* BiPtI (P4/nmm): r2SCAN+rVV10 compression modulus 39 GPa
* NaLi₅MgTe₄ (R3m): optB86b-vdW magnetization M 0.00 μ_B/atom
* LaInSb (P4/nmm): r2SCAN+rVV10, harmonic lowest optical phonon frequency ω_opt(Γ) in r2SCAN (< 0 if imaginary) 15 cm^-1, highest optical phonon frequency at the Gamma point calculated with r2SCAN without LO/TO splitting 165 cm^-1, lowest cell-doubling phonon frequency (r2SCAN, negative if imaginary) -6 cm^-1, maximum phonon energy ħω_max (r²SCAN) 166 cm^-1
* CsTi₃Bi₄Se (P6/mmm): r2SCAN+rVV10 ΔE_f -0.52 eV/atom
* Cd₂Zn₃Se₃S₂ (Cmc2₁), start: r²SCAN: G₀W₀@r2SCAN minimum direct gap from r²SCAN-based G₀W₀ 2.55 eV, E_g,dir − E_g (G0W0 on r2SCAN) 0.00 eV
* AgPbRu₂O₇ (Imma): DFT (PBEsol) ΔE_f -0.94 eV/atom
* La2ZnGeO2 (P63/mmc): DFT (r2SCAN) weighted surface energy of the Wulff shape 1.01 J m⁻², area fraction of the dominant facet family in the Wulff shape 35 %, flatness of the Wulff construction 1.04, particle elongation (Gibbs–Wulff construction) 1, Wulff crystal sphericity 0.95, formation energy E_f of 5 nm NPs -2.206 eV/atom
* Zr₃CoSi₃ (Cmcm): phonons alone in r2SCAN, at 300 K mean free path of conduction electrons at room temperature with the r2SCAN meta-GGA 11.9 nm
* Ni₈OSe₁₅ (Cm): DFT (r2SCAN) magnetization M 0.05 μ_B/atom
* Ca₃Pb₃Bi₆Te₁₆ (C2/m): r2SCAN+rVV10 mass density 6.91 g/cc, energy above the lowest-energy combination of other phases 60 meV per atom, cohesive energy per atom 3.15 eV/atom
* PtGeAs (P2₁3): DFT (r2SCAN) magnetization M 0.00 μ_B/atom
* olivine-type LiScSiO₄, (010) facet: DFT (r2SCAN) surface energy 1.12 J m⁻²
* Cs3AgCu2Te2S (Cmcm): r2SCANh average volume per atom 40.7 A^3/atom
* Zr₂NbC₃ (Immm): DFT (r2SCAN) average volume per atom 12.4 A^3/atom
* Zr₂AlN (Pmmn), neutral vacant nitrogen site: DFT (r2SCAN) change in net magnetic moment per vacancy 0.00 μB
* La₄N₂F (R3̄m): DFT (PBEsol) average volume per atom 21.0 A^3/atom